DFT results

At the r²SCAN level, ordered Hf0.5Zr0.5N [P4/mmm] shows a resistivity ρ at 300 K of 14.7 μΩ cm. At the r²SCAN level, Hf3CoIr2Bi3 [Imm2] shows a shear modulus of elasticity of 64 GPa and a Young's modulus of 168 GPa.